Computed values

BH* → B* + H* on Rh(211) by optB88-vdW//rev-vdW-DF2 (remark: the same calculation in rev-vdW-DF2 missed its lab check; no saddle was found on the path) => energy of the proposed path's top above the adsorbed reactant 0.00 eV
mono-F-terminated Si(111), one F per top-layer Si, etch step (*Si)3Si• + IF5(g) → (*Si)3SiF + IF4(g) (the dangling bond taking F from IF5), cell area 1.15 nm² by r2SCAN+rVV10 => Si-F distance at the transition state (a bond that the reaction forms) 2.17 Å, F-I distance at the transition state (a bond that the reaction breaks) 2.08 Å, lower bound on the transition state's imaginary frequency 320 cm-1
the gas-phase reaction Ca(NH2)2 → Ca(NH2) + NH2 by a collision-limit estimate on ωB97M(2)//PBE0-D3(BJ) (remark: not checked against measurements) => log10 of an upper bound on the high-pressure rate constant in s⁻¹ (200 °C) -17.5, log10 of an upper bound on the high-pressure rate constant in s⁻¹ (300 °C) -11.6, log10 of an upper bound on the high-pressure rate constant in s⁻¹ (400 °C) -7.4
the reaction CH3CHCH2* → CH3CHCH* + H* on Si-terminated tetragonal WSi2(112) by rev-vdW-DF2 (remark: not checked against measurements) => reaction energy (each species adsorbed separately) 0.04 eV
Ta in Im-3m, in shear on (110) along [1-11], other stresses relaxed by r2SCAN (remark: the structure may change to another form before the highest stress) => stiffness of the softest long-wavelength acoustic wave (at 21% shear strain) 6.9 GPa
an isolated pair of neutral K and Tl atoms, lowest electronic state found, relative to the separate atoms by scalar-relativistic ωB97M-V (remark: not checked against measurements) => interaction energy (0.3 Å apart) 8847.8 eV, interaction energy (0.35 Å apart) 5963.7 eV, interaction energy (0.4 Å apart) 4130.3 eV, interaction energy (0.45 Å apart) 2933.3 eV, interaction energy (0.5 Å apart) 2140.4 eV, interaction energy (0.6 Å apart) 1219.9 eV
isolated slab with 6 metal-atom layers built from bulk antipolar Pbca ZrO2 in the (010) orientation, 5 adsorbed H2O per face per 51 Å² surface unit cell, indices based on a 10.1 × 5.3 × 5.1 Å unit cell by r2SCAN+rVV10 (remark: not checked against measurements) => surface stress along the cell's 5.08 Å edge (positive if tensile) -2.15 N/m, surface stress perpendicular to the cell's 5.08 Å edge (positive if tensile) -0.30 N/m, magnitude of the shear surface stress along the cell's 5.08 Å edge 0.05 N/m
Mo_Al defect 4.9 Å beneath the Al/Sc-terminated (111) surface of Al3Sc by rev-vdW-DF2 (remark: this method missed its lab check on pure metals) => substitution energy (Mo taken from solid Mo, Al returned to solid Al) 1.07 eV
amorphous SiO2 with 4.1 OH/nm², reaction [C5H13O2Si]* + Ru(tmm)(CO)3 → [C5H13O2Si]Ru(tmm)(CO)2* + CO (Ru(tmm)(CO)3 = tricarbonyl(trimethylenemethane)ruthenium) at a full inhibitor layer of trimethoxy(propyl)silane (bound by Si(nPr)(OMe)3 + H* → SiC5H13O2* + CH4O; 2.8 per nm²), 10 Pa gas pressure, 1.45 nm² cell by transition-state theory on rev-vdW-DF2//r2SCAN+rVV10 (remark: not checked against measurements; one patch of a glass that a learned potential made; the separated products may be too high; the slab has a lower form; with estimated vibrations) => Arrhenius activation energy of desorption of the gaseous product (250 °C) 0.18 eV, log10 of the rate constant of desorption of the gaseous product in s⁻¹ (250 °C) 11.7
clean Ge(001)-(2×1) surface, reaction AsH3(g) → AsH2* + H* (dissociative adsorption) at the two atoms of one dimer (bare Ge and bare Ge), surface supercell of 2.56 nm² by RPBE//r2SCAN+rVV10 (remark: not checked against measurements) => adsorption energy before reaction (negative if bound) -0.20 eV, reaction energy (from the separated reactants to the product) -1.01 eV
Si(CH3)3(OC(CH3)(CHC(CH3)(O))) adsorbed on the Ni(111) surface by RPBE//rev-vdW-DF2 (remark: the same calculation in rev-vdW-DF2 missed its lab check) => adsorption energy (negative if bound) 0.66 eV, formation energy (against CH4(g), H2O(g), SiH4(g) and H2(g)) 7.73 eV
SiH2(OH)-SiH2SiH3 + CH3CO3H reaction (aqueous Si-Si oxidation, cluster model of Si), multistep oxidation in 1 M etchant with 3 extra explicit solvent waters by r2SCAN-D4/SMD//B3LYP-D4 (remark: this method missed its lab check; the change with temperature is unreliable) => log10 of the Eyring rate per bond in s⁻¹ (80 °C, 1 mol/L of etchant) 2.3
a free-standing (100) film of 4 cation layers cut from cubic (Fm-3m) HfO2, bare by HSE06 on r2SCAN+rVV10 geometries (remark: not checked against measurements; the film left that phase as it relaxed, and what it became depends on the search; the k-mesh can miss a band edge) => ionisation energy (mean of both faces) 8.33 eV, electron affinity (mean of both faces) 2.96 eV, calculated band gap (counting any surface states) 5.4 eV
hexagonal InN, B substituting for N, μi = μi(pure element) for every species by rev-vdW-DF2 with HSE06 band edges (remark: an unsure finite-size correction; not checked against measurements) => formation energy with Fermi level in mid gap 1.16 eV, most stable charge with Fermi level in mid gap 2 e
180°-twisted (antiparallel) HfS2 bilayer whose stacking slides from AbC AcB to AbC BaC, vertical pressure Pz = 2 GPa, site labels in bottom-up order, uppercase anions by LDA (remark: not checked against measurements) => lattice constant (fixed at the lone layer's) 3.564 Å, change in the electrostatic potential step (vacuum above minus below) -144.4 mV, switchable 2D polarization (half the magnitude of the change in the vertical dipole per area) 0.639 pC/m, sliding barrier 21.17 meV per unit cell, sliding barrier per area 1.924 meV/Å², peak interlayer shear stress 471 MPa
AuAl in P21/m, Cl substituting for Al, Al site at Wyckoff position 2e, nearest neighbor is Au at 2.59 Å, cell angle β = 92° by RPBE + defect scattering theory (remark: not checked against measurements; may depend on the cell's size) => residual resistivity in the dilute limit (averaged over directions) 33.1 μΩ cm per at.%